Computed values

Formula	Symmetry	Functional	Remark	Heat of formation [eV/atom]
Fe7NiN2 (iron nickel nitride)	I4/mmm	PET-OMat-S (machine-learned potential)	-	-0.06
P2SSe2	Immm	MACE-MPA-0 (machine-learned potential)	-	0.15
Sc2PO	R-3m	optB88-vdW	-	-2.29
Mg2CdS2Se	Cmc2_1	PET-OMAD-S (machine-learned potential)	-	-1.11
CsAuZnTe2 (cesium gold zinc telluride)	Cmme	PBEsol	-	-0.54
IrCo2AlGa2 intermetallic	I4mm	LDA	doubtful: it includes the strain energy of another functional's geometry	-0.51
ordered Hg0.2Cd0.8Se	I-4	r2SCAN+SOC	-	-0.66
In2Cu2SeSTe2	C2	PBEsol	-	-0.31
HgCd3STe3	P3m1	MACE-MPA-0 (machine-learned potential)	-	-0.42
Ca2Rh3Pt2B4 (calcium rhodium platinum boride)	Fmmm	r2SCAN+rVV10	-	-0.62
MgHgS2	R-3m	HSE06	-	-0.86
YInSe3 (yttrium indium selenide)	R3c	r2SCAN	-	-1.38
SrTl2Sb2 (strontium thallium antimonide)	R-3m	PBEsol	-	-0.31
ordered Sr0.5Ca0.5O	Pnma	r2SCAN+D3(BJ)-ATM	-	-3.04
KLiHgSe2	I-4m2	LDA	doubtful: it includes the strain energy of another functional's geometry	-0.89
Hg6Se4TeS	Cm	MS2	doubtful: it includes the strain energy of another functional's geometry	-0.16
IrPtAl2 intermetallic	Cmmm	N12	-	-0.93
Ir2CuZn4 intermetallic	Cmmm	r2SCAN+SOC	-	-0.26
Ga4PAs2N	Amm2	HSE06	doubtful: it includes the strain energy of another functional's geometry	-0.26
BaScPd2Ga2 intermetallic	P-3m1	r2SCAN+SOC	-	-0.80
AgPt3 intermetallic	Pmmm	LDA	doubtful: it includes the strain energy of another functional's geometry	0.06
NbMoPt6 intermetallic	P-6m2	rSCAN	doubtful: it includes the strain energy of another functional's geometry	-0.46
HfSe2I2	C2/m	PET-OMat-S+D3(BJ) (machine-learned potential)	-	-1.03
Nb4Ti4Se3S	I4mm	r2SCAN+SOC	doubtful: it includes the strain energy of another functional's geometry	-0.90
WAg3 intermetallic	Pmmm	SCAN	doubtful: it includes the strain energy of another functional's geometry	0.65
SnAlSbTe4	R3m	r2SCAN	doubtful: it includes the strain energy of another functional's geometry	-0.25
ordered Mg0.5Zn0.5S	Pna2_1	HSE06	-	-1.27
NiCu4Sn intermetallic	F-43m	PET-OMat-S (machine-learned potential)	-	0.08
Al2GaP2As	P3m1	RPA@r2SCAN	-	-0.66
GaAlAu4Ba2Ge2	C222	HSE06	-	-0.51
Hf3TiN (hafnium titanium nitride)	Pm-3m	PBEsol	-	-0.76
Hf2ZrS2Se4	C2/m	r2SCAN+D3(BJ)	-	-1.67